We ran r²SCAN on the 96 O atoms in a-InGaZnO4 cooled at a rate of 270 × 10¹² K/s (melt-quench model no. 4, without defects) (remark: not checked against measurements; a learned potential made the glass) and found that its initial-state O 1s core-electron binding energy (CEBE) relative to the mean of all O atoms, averaged across the 4 with bonds to 2 In and 1 Zn is -0.47 eV, its initial-state O 1s core-electron binding energy (CEBE) relative to the mean of all O atoms, averaged across the 10 with bonds to 2 In and 2 Zn is -0.13 eV, its initial-state O 1s core-electron binding energy (CEBE) relative to the mean of all O atoms, averaged across the 4 with bonds to 3 In and 1 Ga is 0.22 eV, its initial-state O 1s core-electron binding energy (CEBE) relative to the mean of all O atoms, averaged across the 6 with bonds to 3 In and 1 Zn is -0.11 eV, its initial-state O 1s core-electron binding energy (CEBE) relative to the mean of all O atoms, averaged across the 9 with bonds to 1 In and 2 Ga is 0.16 eV and its mean initial-state ΔE_B(O 1s) of the 6 atoms bonded to 1 In, 2 Ga and 1 Zn (vs. mean of all O) is 0.26 eV.